Crystal, Symmetry, System, Functional, Remark, Result
Rh-Cd compound Rh7Cd, #225, constrained to the Rh7In lattice, DFT (PBEsol), -, density of states within about 0.2 eV of the Fermi level 1.222 states/eV per atom
B1 cadmium(II) oxide, -, -, AM05, -, density of states within about 0.2 eV of the Fermi level 0.247 states/eV per atom; mean Fermi velocity 2.230 10⁵ m/s
Hf-Ti-Nb-Sn compound HfTiNbSn, #99, -, r2SCAN+SOC, -, density of states within about 0.2 eV of the Fermi level 0.660 states/eV per atom; mean Fermi velocity 3.875 10⁵ m/s
HfSn2S2Te2Se2, #12, -, rev-vdW-DF2, -, density of states within about 0.2 eV of the Fermi level 0.266 states/eV per atom
Hf2IrPtCu2Al2, #115, -, optB88-vdW, -, density of states within about 0.2 eV of the Fermi level 0.510 states/eV per atom
yttrium ruthenium gallium germanide (Y3RuGa3Ge2), #189, -, hybrid DFT (HSE06), -, density of states within about 0.2 eV of the Fermi level 0.198 states/eV per atom
HfZr2STe5, Cm, -1% biaxial strain in the (001) plane, r2SCAN+rVV10, -, density of states within about 0.2 eV of the Fermi level 0.179 states/eV per atom
SrP, C2/m, -, DFT (PBEsol), "doubtful: the average over energy may be far from the value at the Fermi level itself, and can even change the other way", density of states within about 0.2 eV of the Fermi level 0.530 states/eV per atom